DFT results

compound	space group	functional	remark	magnetization M [μB per atom]
Cs$_4$BeGa$_3$Ti$_3$O$_{12}$(AsO$_4$)	P1	r2SCAN meta-GGA	-	0.0
Ca$_2$OSe	Pmmm	r2SCAN meta-GGA	-	0.0
Si$_7$C$_5$	Pmc2$_1$	HSE06 hybrid DFT	-	0.0
MnSO4	Cmcm	r2SCAN+U	-	0.0
NiCuAu6In	P1	r2SCAN meta-GGA	-	0.0
PbReO4	Cmcm	r2SCAN meta-GGA	-	0.0
LaCuOI$_2$	P2$_1$/m	r2SCAN meta-GGA	-	0.0
BaAc2ThGeS3	P4/mmm	r2SCAN meta-GGA	-	0.0
Pt3InSn5	C2/m	r2SCAN meta-GGA	-	0.0
SrCa$_2$Cd$_2$S$_5$	R3m	r2SCAN+rVV10	-	0.0
WAl$_{12}$	Im-3	r2SCAN meta-GGA	-	0.0
MgAlSbTe	P3m1	r2SCAN+rVV10	-	0.0
Li$_2$VF$_6$	R-3	r2SCAN+rVV10	the magnetic order is undecided	0.1
Ag$_2$ZnBr$_4$	Fd-3m	r2SCAN meta-GGA	-	0.0
HfZr$_2$Al$_{12}$C$_{12}$	P-3m1	r2SCAN meta-GGA	-	0.0
La$_{16}$Au$_{24}$Al$_7$I	Cm	r2SCAN meta-GGA	-	0.0
CeHf$_6$O$_9$N$_3$	P1	r2SCAN meta-GGA	the magnetic order is undecided	0.1
Fe4Ni5Pt3	Cmm2	r2SCAN meta-GGA	-	1.4
Mg$_4$CdS$_5$	I-4m2	r2SCAN meta-GGA	-	0.0
Lu2CrO6	Pc	r2SCAN meta-GGA	-	0.0
CaCu$_2$S$_2$	P-3m1	r2SCAN+rVV10	-	0.0
MgCd$_2$Te$_3$	P4$_2$/mnm	r2SCAN+rVV10	-	0.0
Al$_8$Sb$_2$Te$_9$	P2$_1$	r2SCAN+rVV10	-	0.0
Ga$_2$Ti$_4$N$_3$	R-3m	r2SCAN meta-GGA	-	0.0